Simulation summary

H2O on the Si(100)-(2×1):Br surface, one Br on every dimer atom, molecularly adsorbed at 0.85 per nm² by r²SCAN+rVV10 -> surface deformation energy 0.11 eV, adsorbate strain energy (distortion/interaction analysis) 0.01 eV, ΔE_int of the deformed adsorbate and slab -0.43 eV, nonlocal dispersion contribution to the adsorption energy -0.17 eV, zero-point vibrational energy difference upon adsorption 0.06 eV, highest harmonic ν̃ of the adsorbate 3707 1/cm
RuO4 on the TiN(111) surface passivated by 1 ML of oxygen in the next nitrogen lattice sites, a third of it O-H groups and the rest bare O, molecularly adsorbed at 1.08 per nm² by r²SCAN+rVV10 (remark: partly dissociated, with a bond stretched by over 18%; an idealized termination; a bond of the surface opens) -> surface deformation energy 7.31 eV, adsorbate strain energy (distortion/interaction analysis) 6.76 eV, ΔE_int of the deformed adsorbate and slab -18.09 eV, nonlocal dispersion contribution to the adsorption energy -0.08 eV, zero-point vibrational energy difference upon adsorption 0.02 eV, highest harmonic ν̃ of the adsorbate 1011 1/cm
SiH2Cl2 on Ge(100)-(2×1) bearing an OH–H pair on every dimer in the same-side (non-alternating) arrangement along the row, molecularly adsorbed at 0.78 per nm² by r²SCAN+rVV10 (remark: at best metastable, as a reacted form is lower in r2SCAN+rVV10) -> surface deformation energy 0.22 eV, adsorbate strain energy (distortion/interaction analysis) 0.75 eV, ΔE_int of the deformed adsorbate and slab -1.54 eV, nonlocal dispersion contribution to the adsorption energy -0.30 eV, zero-point vibrational energy difference upon adsorption 0.04 eV, highest harmonic ν̃ of the adsorbate 2267 1/cm
W(NtBu)2(NMe2)2 adsorbed on bare Ir(111), molecularly adsorbed at 0.63 per nm² by r²SCAN+rVV10 -> surface deformation energy 0.63 eV, adsorbate strain energy (distortion/interaction analysis) 3.69 eV, ΔE_int of the deformed adsorbate and slab -8.20 eV, nonlocal dispersion contribution to the adsorption energy -1.77 eV
CHF3 adsorbed on bare α-quartz SiO2(0001) with siloxane-bridge termination, molecularly adsorbed at 0.70 per nm² by r²SCAN+rVV10 -> surface deformation energy 0.00 eV, adsorbate strain energy (distortion/interaction analysis) 0.00 eV, ΔE_int of the deformed adsorbate and slab -0.26 eV, nonlocal dispersion contribution to the adsorption energy -0.14 eV, zero-point vibrational energy difference upon adsorption 0.02 eV, highest harmonic ν̃ of the adsorbate 3149 1/cm
SiH(NMe2)3 adsorbed on fluorinated α-Al2O3(0001), with 15.3 bridging F per nm², molecularly adsorbed at 0.73 per nm² by r²SCAN+rVV10 -> surface deformation energy 0.00 eV, adsorbate strain energy (distortion/interaction analysis) 0.01 eV, ΔE_int of the deformed adsorbate and slab -0.50 eV, nonlocal dispersion contribution to the adsorption energy -0.42 eV
SiMe3(OEt) adsorbed on hydroxylated monoclinic HfO2(-111), with 2.3 terminal OH and 2.3 bridging OH per nm², molecularly adsorbed at 0.76 per nm² by r²SCAN+rVV10 -> surface deformation energy 0.26 eV, adsorbate strain energy (distortion/interaction analysis) 0.30 eV, ΔE_int of the deformed adsorbate and slab -1.85 eV, nonlocal dispersion contribution to the adsorption energy -0.59 eV
clean amorphous InGaZnO4 with adsorbed HF, molecularly adsorbed at 0.86 per nm² by r²SCAN+rVV10 (remark: one small patch, and a learned potential made the glass; at best metastable, as a reacted form is lower in r2SCAN+rVV10) -> surface deformation energy 0.29 eV, adsorbate strain energy (distortion/interaction analysis) 0.46 eV, ΔE_int of the deformed adsorbate and slab -1.66 eV, nonlocal dispersion contribution to the adsorption energy -0.13 eV, zero-point vibrational energy difference upon adsorption 0.04 eV, highest harmonic ν̃ of the adsorbate 1608 1/cm
AlCl3 on Ru(0001) precovered with 0.25 ML O in hcp sites, (2×2) cell, molecularly adsorbed at 0.99 per nm² by r²SCAN+rVV10 -> surface deformation energy 0.23 eV, adsorbate strain energy (distortion/interaction analysis) 0.74 eV, ΔE_int of the deformed adsorbate and slab -3.52 eV, nonlocal dispersion contribution to the adsorption energy -0.48 eV, zero-point vibrational energy difference upon adsorption 0.03 eV, highest harmonic ν̃ of the adsorbate 692 1/cm
AlCl3/a-Si3N4 (4.3 F nm⁻², 4.3 NH nm⁻²), molecularly adsorbed at 0.86 per nm² by r²SCAN+rVV10 (remark: one small patch, and a learned potential made the glass; the surface is metastable, as it has a lower form) -> surface deformation energy 0.44 eV, adsorbate strain energy (distortion/interaction analysis) 0.45 eV, ΔE_int of the deformed adsorbate and slab -2.64 eV, nonlocal dispersion contribution to the adsorption energy -0.33 eV, zero-point vibrational energy difference upon adsorption 0.03 eV, highest harmonic ν̃ of the adsorbate 561 1/cm
Al(NMe2)3 adsorbed on hydroxylated anatase TiO2(001), with 4.7 terminal OH per nm², molecularly adsorbed at 0.78 per nm² by r²SCAN+rVV10 (remark: the real surface's reconstruction is left out; at best metastable, as a reacted form is lower in r2SCAN+rVV10) -> surface deformation energy 1.91 eV, adsorbate strain energy (distortion/interaction analysis) 1.89 eV, ΔE_int of the deformed adsorbate and slab -5.93 eV, nonlocal dispersion contribution to the adsorption energy -0.87 eV
atomic Cl adsorbed on bare tetragonal SrTiO3(001), TiO2-ended, coverage 0.83 per nm² by r²SCAN+rVV10 (remark: a self-trapped state could be lower; the gap nearly closes, so it's sensitive to the cell and method; the real surface's reconstruction is left out) -> surface deformation energy 1.05 eV, ΔE_int of the deformed adsorbate and slab -2.92 eV, nonlocal dispersion contribution to the adsorption energy -0.11 eV, zero-point vibrational energy difference upon adsorption 0.03 eV, highest harmonic ν̃ of the adsorbate 416 1/cm
BiMe3 adsorbed on bare Cu(111), coverage 1.14 per nm², intact by r²SCAN+rVV10 -> surface deformation energy 0.01 eV, adsorbate strain energy (distortion/interaction analysis) 0.07 eV, ΔE_int of the deformed adsorbate and slab -1.25 eV, nonlocal dispersion contribution to the adsorption energy -0.49 eV
tricarbonyl(2,3-dimethylbutadiene)ruthenium adsorbed on bare θ-TaN(0001), ending in Ta, molecularly adsorbed at 1.12 per nm² by r²SCAN+rVV10 (remark: the surface is metastable, as it has a lower form) -> surface deformation energy 0.49 eV, adsorbate strain energy (distortion/interaction analysis) 8.20 eV, ΔE_int of the deformed adsorbate and slab -16.97 eV, nonlocal dispersion contribution to the adsorption energy -1.17 eV
PhSH adsorbed on Co(0001), with a full layer of H in fcc hollows, coverage 1.19 per nm², intact by r²SCAN+rVV10 -> surface deformation energy 0.01 eV, adsorbate strain energy (distortion/interaction analysis) 0.00 eV, ΔE_int of the deformed adsorbate and slab -0.68 eV, nonlocal dispersion contribution to the adsorption energy -0.50 eV
In(NMe2)3 adsorbed on bare wurtzite ZnO(10-10), molecularly adsorbed at 0.54 per nm² by r²SCAN+rVV10 -> surface deformation energy 1.75 eV, adsorbate strain energy (distortion/interaction analysis) 1.88 eV, ΔE_int of the deformed adsorbate and slab -8.13 eV, nonlocal dispersion contribution to the adsorption energy -0.91 eV